Computed values

compound & case & functional & remark & quadrupole coupling C_Q of ⁶⁷Zn [MHz] \\
\hline
In-Ga-Zn oxide (amorphous, 1:3:6 metal atomic ratio) & Zn atom (bonded to 4 O at 1.96 to 2.04 Å), defect-free, quenched sample 7 & r2SCAN with semicore states & such values missed their lab check; a learned potential made the glass & -16.4 \\
amorphous Ga-Zn-O with Ga:Zn = 1:2 & Zn atom (bonded to 4 O at 1.91 to 2.06 Å) (the 3rd highest in coupling of 3 such), defect-free, quenched sample 4 & r2SCAN with semicore states & such values missed their lab check; a learned potential made the glass & -23.2 \\